Calculated properties

formula & system & functional & remark & In 1s BE shift (initial state only) vs. mean In BE of the defect-free film [eV] & initial-state ΔBE(In 1s) vs. the same atom without the defect [eV] \\
\hline
amorphous InGaZnO4 generated with a cooling rate of 270 K/ps & In atom (bonded to 5 O; 3.31 Å from the defect) at an O vacancy (charge +2; the missing O was bonded to 1 In, 1 Ga and 1 Zn; nearest metals Zn at 2.0 Å, In at 2.3 Å, Ga at 2.5 Å, Zn at 3.1 Å and In at 3.3 Å) & r2SCAN & not checked against measurements; a learned potential made the glass; without the cell's charged background, about 0.2 eV higher per unit of positive charge; with the core hole its sign may differ & 0.00 & 0.04 \\
amorphous 5:1:3 indium-gallium-zinc oxide & In atom (bonded to 6 O; 3.94 Å from the defect) at an O vacancy holding one H (charge -1; as H on metal; the missing O was bonded to 1 Ga and 2 Zn; nearest metals Zn at 2.0 Å, Zn at 2.0 Å, Ga at 2.1 Å, In at 2.6 Å and Ga at 3.3 Å) & r2SCAN & not checked against measurements; a learned potential made the glass; metals trap two of the electrons, and in HSE06 such forms are almost never as stable as charge +1; without the cell's charged background, about 0.2 eV higher per unit of positive charge; with the core hole its sign may differ & 0.22 & 0.07 \\
amorphous 2:1:1 indium-gallium-zinc oxide & In atom (bonded to 5 O; 2.51 Å from the defect) at interstitial H (charge -1; as a hydroxyl; nearest metals In at 2.5 Å, In at 2.7 Å, Zn at 2.8 Å, Zn at 2.8 Å and In at 2.9 Å) & r2SCAN & not checked against measurements; a learned potential made the glass; the structure isn't a minimum in HSE06; metals trap two of the electrons, and in HSE06 such forms are almost never as stable as charge +1; includes a lasting rearrangement of the glass; without the cell's charged background, about 0.2 eV higher per unit of positive charge; with the core hole its sign may differ & 0.22 & 0.33 \\
amorphous 5:1:6 indium-gallium-zinc oxide & In atom (bonded to 5 O; 3.34 Å from the defect) at an O vacancy holding two H (charge +2; as one H on metal and a hydroxyl; the missing O was bonded to 3 In; nearest metals In at 2.0 Å, In at 2.3 Å, In at 2.6 Å, In at 2.9 Å and In at 3.3 Å) & r2SCAN & not checked against measurements; a learned potential made the glass; without the cell's charged background, about 0.2 eV higher per unit of positive charge; with the core hole its sign may differ & 0.12 & 0.02 \\
amorphous 4:2:3 indium-gallium-zinc oxide & In atom (bonded to 5 O; 3.51 Å from the defect) at an O vacancy holding one H (charge +1; as H on metal; the missing O was bonded to 2 In and 1 Zn; nearest metals In at 2.0 Å, Zn at 2.1 Å, In at 2.1 Å, Ga at 3.5 Å and In at 3.5 Å) & r2SCAN & not checked against measurements; a learned potential made the glass; without the cell's charged background, about 0.2 eV higher per unit of positive charge; with the core hole its sign may differ & 0.69 & 0.13 \\